Computed values

- Y-Au-Zn compound Y4Au3Zn in P4/mmm, (110) face, film thickness 12.6 Å: PBEsol surface energy 1.14 J/m²
- CaRhBi in Pnma, (100) surface, 14.6 Å film: r²SCAN+SOC (remark: doubtful: it includes the strain energy of another functional's geometry) surface energy 0.77 J/m²
- Zr-Pt compound ZrPt8 in I4/mmm, (100) face, film thickness 8.4 Å: SevenNet-0 (machine-learned potential) surface energy 1.51 J/m²
- Ca-Ag-Bi compound CaAgBi in P6_3mc, (10-10) face, film thickness 16.7 Å: r²SCAN surface energy 0.83 J/m²
- Mg-Sc-Ni compound MgScNi in Cmcm, (001) face, film thickness 9.4 Å: HSE06 (remark: doubtful: it includes the strain energy of another functional's geometry) surface energy 1.31 J/m²
- Mg-Zn compound Mg5Zn in P4/mmm, (110) face, film thickness 11.2 Å: PET-OMat-S (machine-learned potential) surface energy 0.62 J/m²
- Sc-Ir-Zn compound Sc3Ir2Zn in P4/mmm, (110) face, film thickness 9.0 Å: PBEsol surface energy 1.70 J/m²
- MgHg2Te3 (magnesium mercury telluride) in Cmc2_1, (100) face, film thickness 20.6 Å: PBEsol surface energy 0.14 J/m²
- SnTiO3 (tin titanium oxide) in P2_1/m, (010) face, film thickness 7.5 Å: PBEsol surface energy 0.49 J/m²
- Mg-Pt-Sn compound Mg2PtSn in P6_3/mmc, (0001) face, film thickness 4.2 Å: PBEsol surface energy 1.01 J/m²
- La-Fe-Ag compound La5FeAg2 in Pbam, (010) face, film thickness 12.2 Å: MS-PBEl (remark: doubtful: it includes the strain energy of another functional's geometry) surface energy 0.64 J/m²
- Pb2O3 in Pnma, (001) surface, 5.9 Å film: mBEEF (remark: doubtful: it includes the strain energy of another functional's geometry) surface energy 0.21 J/m²
- SrPd2Ga in P63/mmc, (10-10) surface, 3.8 Å film: SOGGA (remark: doubtful: it includes the strain energy of another functional's geometry) surface energy 1.38 J/m²
- Ca-Au-Ag-In compound CaAuAgIn in F-43m, (110) face, film thickness 9.8 Å: PBEsol surface energy 0.75 J/m²
- Au1 Ba1 Bi1 Pt1 Sb1(010) surface in P2_1/m, film thickness 4.8 Å: r²SCAN surface energy 0.54 J/m²
- NiGe in P4/nmm, (001) surface, 14.4 Å film: r²SCAN surface energy 1.35 J/m²
- CsPbTlBr6 (cesium lead thallium bromide) in P312, (11-20) face, film thickness 7.5 Å: PBEsol+D3(BJ) (remark: doubtful: it includes the strain energy of another functional's geometry) surface energy 0.18 J/m²
- V-Al compound V2Al3 in P4_132, (110) face, film thickness 9.4 Å: PBEsol surface energy 2.07 J/m²
- CdZn3Se2Te2 in P3m1, (11-20) surface, 10.5 Å film: PBEsol surface energy 0.19 J/m²
- Ba-Mg-Cu compound BaMgCu in P4/nmm, (101) face, film thickness 7.8 Å: SG4 (remark: doubtful: it includes the strain energy of another functional's geometry) surface energy 0.64 J/m²
- W-Cr compound WCr4 in I4/m, (110) face, film thickness 13.7 Å: MACE-MPA-0 (machine-learned potential) surface energy 3.37 J/m²
- Cs2AuBr7 (cesium gold bromide) in I4/mmm, (100) face, film thickness 11.9 Å: HSE06 surface energy 0.06 J/m²
- Ti-Nb-Ru-Al compound TiNbRu3Al in Amm2, (010) face, film thickness 4.3 Å: PBEsol surface energy 2.59 J/m²
- Ta-Nb compound Ta11Nb in Cmmm, (010) face, film thickness 20.9 Å: r²SCAN surface energy 2.59 J/m²
- Ir-Sn compound Ir3Sn4 in R-3m, (10-11) face, film thickness 3.6 Å: optPBE-vdW (remark: doubtful: it includes the strain energy of another functional's geometry) surface energy 1.05 J/m²
- Rh-Al compound RhAl3 in P6_3/mmc, (0001) face, film thickness 7.7 Å: BLYP (remark: doubtful: it includes the strain energy of another functional's geometry) surface energy 0.83 J/m²
- Zr-Pt-Cu-Al compound ZrPtCuAl in F-43m, (110) face, film thickness 8.9 Å: EAM (force field) surface energy 1.64 J/m²
- Mg-Rh-Al compound MgRh2Al in P4/mmm, (110) face, film thickness 10.6 Å: r²SCAN+SOC surface energy 2.02 J/m²
- Cd3Hg2STe4 in R3m, (11-20) surface, 6.8 Å film: PET-OMat-S (machine-learned potential) surface energy 0.16 J/m²
- Rh-Pd-Al compound Rh4PdAl5 in P4/mmm, (110) face, film thickness 8.3 Å: SG4 (remark: doubtful: it includes the strain energy of another functional's geometry) surface energy 2.08 J/m²
- Pt1 Se1 Te1(010) surface in C2/m, film thickness 9.9 Å: r²SCAN (remark: doubtful: it includes the strain energy of another functional's geometry) surface energy 0.85 J/m²
- Cu1 O8 P2 Zn2(001) surface in P-1, film thickness 18.4 Å: SevenNet-0 (machine-learned potential) surface energy 0.22 J/m²